Computed values

| Crystal | System | Method | Remark | Thermochemical threshold energy at 0 K [eV] |
|---|---|---|---|---|
| gas-phase dissociative electron attachment e⁻ + Zn(Me-amd) → Zn + Me-amd⁻ | Me-amd: N,N'-dimethylacetamidinato | PBE0-D3(BJ)//ωB97X-D3(BJ) | not checked against measurements | -0.41 |
| gas-phase dissociative electron attachment e⁻ + ZnMe(OSiH3) → Zn(OSiH3)⁻ + CH3 | - | r2SCAN-D4//ωB97X-D3(BJ) | not checked against measurements | 1.03 |
| dissociative electron attachment to gas-phase AlClI yielding I⁻ and AlCl | - | ωB97M-V//ωB97X-D3(BJ) | not checked against measurements | -1.59 |
| the gas-phase dissociative ionization e⁻ + SiMe(OEt) → Si(OEt)⁺ + CH3 + 2 e⁻ | - | CCSD(T)//ωB97X-D3(BJ) | not checked against measurements | 9.23 |
| the gas-phase dissociative electron attachment e⁻ + TiF3(OH) → TiF3 + OH⁻ | - | ωB97M-V//ωB97X-D3(BJ) | not checked against measurements | 2.72 |
| electron-impact ion-pair formation from gas-phase SnH$_{2}$I$_{2}$ giving SnH$_{2}$I⁺ and I⁻ | - | B2GP-PLYP-D3(BJ)//ωB97X-D3(BJ) | not checked against measurements | 7.27 |
| gas-phase ion-pair formation e⁻ + ReO(OMe) → Re(OMe)⁺ + O⁻ + e⁻ | - | B2GP-PLYP-D3(BJ)//ωB97X-D3(BJ) | not checked against measurements | 13.14 |
| W(NH$_{2}$) + O⁺ + 2e⁻ channel in the electron ionization of gas-phase WO(NH$_{2}$) | - | r2SCAN-D4//ωB97X-D3(BJ) | not checked against measurements; a ground state's spin is unsure | 21.56 |
| gas-phase dissociative ionization e⁻ + GaMe(NH2)2 → Ga(NH2)2⁺ + CH3 + 2 e⁻ | - | r2SCAN-D4//ωB97X-D3(BJ) | not checked against measurements | 9.82 |
| gas-phase dissociative electron attachment e⁻ + Ge(O)Me → GeO⁻ + CH3 | - | r2SCAN-D4//ωB97X-D3(BJ) | not checked against measurements | 0.23 |
| gas-phase dissociative ionization e⁻ + SbEtCl2 → SbCl2⁺ + C2H5 + 2 e⁻ | - | CCSD(T)//ωB97X-D3(BJ) | not checked against measurements | 10.70 |
| gas-phase CO⁺ formation via e⁻ + Ir(CO)(N$_{2}$) → Ir(N$_{2}$) + CO⁺ + 2e⁻ | - | r2SCAN-D4//ωB97X-D3(BJ) | not checked against measurements | 16.95 |